First-principles data

[PET-OMat-S (machine-learned potential)] Mo6C2AsP in Amm2 (remark: doubtful: the cell and its end members may not have kept one structure): energy of mixing from Mo3CAs and Mo3CP in the Cmcm structure = 8.445 meV/atom